NaTiAsCl (R3m)
functional: PET-MAD-S 1.6 (machine-learned potential)
volume per atom: 21 Å³ per atom

WMoC₂ (P-3m1)
functional: DFT-PBE
volume per atom: 11 Å³ per atom

KNa2Cl3 (Immm), (010) surface, 14.8 Å film
functional: DFT-PBE
remark: doubtful: it includes the strain energy of another functional's geometry
surface energy γ: 0.1 J/m²

(001)-oriented FeSi-type RuSi surface (P2₁3), thickness t = 21.3 Å
functional: r2SCAN+D3(BJ)-ATM
work function: 4.7 eV

Zr, (10-11) film, about 10 Å thick
functional: DFT-r2SCAN
computed energy band gap: 0.0 eV

HfSnGe2O8 (Cmm2), neutral O vacancy (site 4 of 4), 24-atom cell, from the pure elements
functional: DFT-PBEsol
formation energy: 4.1 eV

IrCoCu2Al4 (Cmm2), Ni substituting for Co, 1 in 4
functional: vdW-DF-C09
density of states N(E) averaged over approximately E_F ± 0.4 eV: 0.174 states/eV per atom

(0001)-oriented ScInO₃ surface (R-3), thickness t = 4.8 Å
functional: DFT-PBEsol
E_vac − E_CBM: 3.3 eV